Computed values

compound  system  theory  remark  result
As + Ta system (two neutral atoms in free space)  spin treatment: unrestricted, state: lowest found  scalar-relativistic LDA  unlike r2SCAN's  N↑ − N↓ at 1.3 Å separation 2; N↑ − N↓ at 1.5 Å separation 0.00; N↑ − N↓ at 2.2 Å separation 0.00
S + Xe system (two neutral atoms in free space)  spin treatment: unrestricted, state: lowest found  scalar-relativistic r2SCAN  -  N↑ − N↓ at 2.2 Å separation 0.00; N↑ − N↓ at 2.4 Å separation 0.00; N↑ − N↓ at 2.6 Å separation 2; N↑ − N↓ at 2.8 Å separation 2; N↑ − N↓ at 3 Å separation 2; N↑ − N↓ at 3.25 Å separation 2
Mn + Au system (two neutral atoms in free space)  spin treatment: unrestricted, state: lowest found  scalar-relativistic Hartree-Fock  unlike r2SCAN's  N↑ − N↓ at 0.4 Å separation 2; N↑ − N↓ at 0.45 Å separation 2; N↑ − N↓ at 1.3 Å separation 6; N↑ − N↓ at 1.4 Å separation 6; N↑ − N↓ at 1.5 Å separation 6
Re + Bi system (two neutral atoms in free space)  spin treatment: unrestricted, state: lowest found  scalar-relativistic MP2  unlike r2SCAN's  N↑ − N↓ at 1.5 Å separation 0.00; N↑ − N↓ at 2 Å separation 0.00; N↑ − N↓ at 2.2 Å separation 0.00
an isolated pair of neutral Cs and Re atoms  lowest electronic state found, spin-unrestricted  scalar-relativistic CCSD(T)  unlike r2SCAN's  N↑ − N↓ at 1.2 Å separation 0.00; N↑ − N↓ at 1.8 Å separation 2
an isolated pair of neutral Al and Se atoms  lowest electronic state found, spin-unrestricted  scalar-relativistic r2SCAN  -  N↑ − N↓ at 0.5 Å separation 1; N↑ − N↓ at 0.7 Å separation 1; N↑ − N↓ at 0.8 Å separation 1; N↑ − N↓ at 0.9 Å separation 1; N↑ − N↓ at 1 Å separation 1; N↑ − N↓ at 1.1 Å separation 1
Ne + Ge system (two neutral atoms in free space)  spin treatment: unrestricted, state: lowest found  scalar-relativistic r2SCAN  -  N↑ − N↓ at 1.6 Å separation 2; N↑ − N↓ at 1.8 Å separation 2; N↑ − N↓ at 2 Å separation 2; N↑ − N↓ at 2.2 Å separation 2; N↑ − N↓ at 2.4 Å separation 2; N↑ − N↓ at 2.6 Å separation 2
Be + Pd system (two neutral atoms in free space)  spin treatment: unrestricted, state: lowest found  scalar-relativistic r2SCAN  -  N↑ − N↓ at 0.4 Å separation 0.00; N↑ − N↓ at 0.45 Å separation 0.00; N↑ − N↓ at 0.5 Å separation 0.00; N↑ − N↓ at 0.6 Å separation 0.00; N↑ − N↓ at 0.7 Å separation 0.00; N↑ − N↓ at 0.8 Å separation 0.00